DFT results

1. the aqueous cleavage of the Si-O bond of Si(OSiH3)F2-OSiH3 (a cluster model of SiO2) by HF with H3PO4, 3 further explicit waters, etchant at 1 mol/L, its parts already together, associative path: ωB97M-V/SMD//B3LYP-D4 (remark: this method missed its lab check) product complex (PC) electronic energy relative to infinitely separated reactants -42.1 kJ/mol
2. NH₃-assisted hydrolysis of the Si–Si bond in the silicon cluster model SiH(SiH₃)₂-SiH₃ in aqueous solution, plus 3 explicit H2O, etchant conc. 1 M, proceeding associatively: ωB97M-V/SMD//B3LYP-D4 (remark: this method missed its lab check) product complex (PC) electronic energy relative to infinitely separated reactants -76.3 kJ/mol
3. In-O bond breaking by H₂O₂(aq), without O-O scission, in In₂O₃ modeled as an In(OH)₂(H₂O)-OIn(OH)₂(H₂O) cluster, with 3 extra explicit water molecules and 1 M etchant, route where the new group first attaches to the metal: ωB97M-V/SMD//B3LYP-D4 (remark: this method missed its lab check; includes the metal's uptake of water; the metal may hold too few waters; forms with a further bridge, which can be much lower, were left out) product complex (PC) electronic energy relative to infinitely separated reactants -71.0 kJ/mol
4. the aqueous cleavage of the Si-F bond of Si(OH)2F-F by acid hydrolysis with H3O⁺, 3 further explicit waters, etchant at 1 mol/L, associative path: ωB97M-V/SMD//B3LYP-D4 (remark: this method missed its lab check; probably too high, as the hydronium must stay beside the bond) product complex (PC) electronic energy relative to infinitely separated reactants -2.0 kJ/mol